Formula  Space group  System  Method  Electronic density of states near the Fermi level (within about 0.4 eV) [states/eV per atom]
RuAl5  I4/mcm  Pd substituting for Ru, 1 in 8  rev-vdW-DF2  0.420
ScZrGa₄  #44  tantalum-for-scandium substitution, Ta doping level: 12.5%  r²SCAN+SOC  0.339